First-principles data

crystal; space group; functional; remark; energy of mixing from SrRu2Ga5 and CaRu2Ga5 in the Immm structure [meV/atom]
CaGa₁₀Ru₄Sr; C2/m; PBEsol; doubtful: the cell and its end members may not have kept one structure; -2.301